First-principles data

formula  space group  functional  result
Li2 Rb2 Se4 Th1  #12  r2SCAN+rVV10  4p orbital population per Rb atom (occupied states) 6.0; DOS-weighted average of E − E_VBM over occupied Rb 4p states -10.25 eV; 6d orbital population per Th atom (occupied states) 2.3; 5f orbital population per Th atom (occupied states) 0.6; DOS-weighted average of E − E_VBM over occupied Th 5f states -0.69 eV; 4p orbital population per Se atom (occupied states) 5.0
In7 Ir2 La1  #139  r2SCAN meta-GGA  calculated energy gap including spin-orbit interaction 0.00 eV